Calculated properties

formula & space group & system & theory & remark & result \\
\hline
SrCaIr2Si2 & P4mm & neutral Ir vacancy, 24-atom cell & PBEsol & - & density of states within about 0.4 eV of the Fermi level 0.525 states/eV per atom \\
ThIrBi & - & (110) film, about 7 Å thick & optB86b-vdW & - & work function 3.78 eV \\
monoclinic Zr$_4$Hf$_3$N$_7$ & C2/m & neutral Hf-site vacancy (V$_\text{Hf}$) (site 1 of 2), supercell of 42 atoms & PBEsol & - & density of states within about 0.4 eV of the Fermi level 0.290 states/eV per atom \\
monoclinic Zn$_9$Sc$_2$Ca & C2/m & Al atom occupying a Zn lattice site (Al$_\text{Zn}$) (site 2 of 3), 1 of 27 replaced & PBEsol & - & density of states within about 0.4 eV of the Fermi level 0.580 states/eV per atom \\
hexagonal RuTa$_2$N$_3$ (10$\bar{1}$0) & P$\bar{6}$2m & 4.4-Å-thick slab & PBEsol & - & work function 4.64 eV \\
MnCo4Te6 & R-3 & - & r²SCAN & not the ground state; doubtful & formation energy -0.14 eV/atom \\
Ti2Ru & Cmcm & (010) surface, 13.2 Å film & HISS & - & work function 4.14 eV \\
Rb3PtH5 & P4/mbm & neutral Rb interstitial, 36-atom cell & r2SCAN+D3(BJ)-ATM & doubtful: the moment doesn't fit the electron count, so bands are partly filled on this k-mesh & net spin moment of the cell 0.527 μB; largest spin moment on one atom 0.023 μB \\
rhombohedral Sn$_6$AuPd$_8$ (11$\bar{2}$0) & R$\bar{3}$ & 7.8-Å-thick slab & r²SCAN & - & density of states within about 0.2 eV of the Fermi level 0.492 states/eV per atom \\
tetragonal In$_4$AgY$_5$ (101) & P4/mmm & 10.5-Å-thick slab & r²SCAN & - & calculated band gap 0.00 eV \\
CsSrBi & P4/nmm & (100) surface, 11.4 Å film & LDA & - & electron affinity 2.57 eV \\
M'-TaLuO$_4$ & P2/c & vanadium atom occupying a Ta lattice site, 1 of 4 replaced & WC & doubtful: it includes the strain energy of another functional's geometry & substitution energy 2.08 eV \\